First-principles data

Task: estimate the r²SCAN result for W2TlCsO8 in P-3m1, no. 164.
Answer: distance to the next valence band 0.00 eV

Q: What does r²SCAN+rVV10 give for Al2Te5 in I4/m, no. 87?
A: The distance to the next valence band is 0.23 eV.

Q: What does r²SCAN give for U3CdNa4N8 in R-3m, no. 166?
A: The distance to the next valence band is 0.44 eV.

Task: estimate the r²SCAN+rVV10 result for Y2CaSe2S2 in P2/m, no. 10.
Answer: distance to the next valence band 0.05 eV

Q: What does r²SCAN give for Ba(XeF2)5(AsF6)2 in Fmmm?
A: The distance to the next valence band is 0.15 eV.

Q: What does r²SCAN+rVV10 give for Tl3SmBi2Se6 in C2/m?
A: The distance to the next valence band is 0.75 eV.

Task: estimate the r²SCAN+rVV10 result for LiAl2O6H6Br layered double hydroxide.
Answer: distance to the next valence band 0.00 eV

Q: What does r²SCAN+rVV10 give for C12H26Br2N2O2 in P-1, no. 2?
A: The distance to the next valence band is 0.01 eV.

Q: What does r²SCAN+rVV10 give for K3ICl2 in P-3m1, no. 164?
A: The distance to the next valence band is 0.00 eV.

Q: What does r²SCAN give for GaCs3Ge2O7 in C2/c, no. 15?
A: The distance to the next valence band is 0.00 eV.

Task: estimate the r²SCAN result for barium tungstate in Cmcm, no. 63.
Answer: distance to the next valence band 0.00 eV

Task: estimate the r²SCAN result for TbK3Si2O7 in P6_3/mcm, no. 193.
Answer: distance to the next valence band 0.00 eV

Q: What does r²SCAN give for Ca8N4Se in F-43m, no. 216?
A: The distance to the next valence band is 1.28 eV.

Q: What does r²SCAN+rVV10 give for ZrKCsCl6 in P-31c, no. 163?
A: The distance to the next valence band is 0.00 eV.

Q: What does r²SCAN+rVV10 give for C23H14N2 in P2_1, no. 4?
A: The distance to the next valence band is 0.00 eV.

Q: What does r²SCAN give for willemite-type zinc germanate?
A: The distance to the next valence band is 0.00 eV.

Task: estimate the r²SCAN result for NaMg3Al6Si6O31B3H4 in R3m, no. 160.
Answer: distance to the next valence band 0.15 eV

Task: estimate the r²SCAN+rVV10 result for PdCs2Po2 in Immm, no. 71.
Answer: distance to the next valence band 0.09 eV

Task: estimate the r²SCAN+rVV10 result for C19H9F6O3P in R-3c, no. 167.
Answer: distance to the next valence band 0.00 eV

Q: What does r²SCAN+rVV10 give for Nb3SeI3Br4 in P3m1, no. 156?
A: The distance to the next valence band is 0.00 eV.

Task: estimate the r²SCAN+rVV10 result for Li2RbTeI in I4mm, no. 107.
Answer: distance to the next valence band 0.12 eV

Q: What does r²SCAN+rVV10 give for Ca3Li2Br8 in Cmce, no. 64?
A: The distance to the next valence band is 0.00 eV.

Task: estimate the r²SCAN result for TiPdO4 in I4_1md, no. 109.
Answer: distance to the next valence band 0.17 eV

Task: estimate the r²SCAN+rVV10 result for CuKCl2 in R-3m, no. 166.
Answer: distance to the next valence band 0.00 eV